Simulation summary

CaLaNiAu [Amm2] was studied in r²SCAN, where its reflectance (450 nm) equals 51 %, its reflectance (550 nm) equals 55 %, its reflectance (633 nm) equals 55 % and its reflectance (650 nm) equals 56 %.
Within r2SCAN+rVV10, cubic Bi1 Th1 [Pm-3m] is found to have a formation energy of -0.7 eV/atom.